Compound & Symmetry & Case & Theory & Remark & Result \\
\hline
Sn$_3$O$_4$ & P4$_2$/mbc, no. 135 & nitrogen-for-oxygen substitution ($\mathrm{N_{O}}$), Wyckoff position 8h (0.1, 0.62, 0), at the chemical potential limit most favourable to the defect & r2SCAN with HSE06 band edges & further charges may be stable & formation energy at the VBM for charge state 0 1.90 eV; formation energy at the VBM for charge state -1 2.58 eV \\
monoclinic HfO$_2$ & - & zirconium–silicon complex ($\mathrm{Zr_{Hf}}$–$\mathrm{Si_{Hf}}$) & HSE06 & some electrons of Si_Hf–Zr_Hf(-2) may be the host's own; some electrons of Si_Hf(-2) may be the host's own & complex binding energy for ($\mathrm{Si_{Hf}}$–$\mathrm{Zr_{Hf}}$)$^{-2}$ from $\mathrm{Si_{Hf}}^{-2}$ + $\mathrm{Zr_{Hf}}^{0}$ (> 0 is attractive) 0.04 eV \\
Ba$_3$Si$_4$P$_6$ & P2$_1$/m, no. 11 & (10$\bar{1}$)-oriented surface, outermost layer a half layer of Ba, subsurface Si, from the bulk band edges & HSE06 & - & ionization potential 2.94 eV \\
MgGa$_4$O$_7$ & C2/c, no. 15 & chlorine-for-oxygen substitution ($\mathrm{Cl_{O}}$), 8f (0.1, 0.24, 0.61), growth conditions giving the lowest defect formation energy & r2SCAN with HSE06 band edges & - & defect formation energy at mid-gap 0.12 eV \\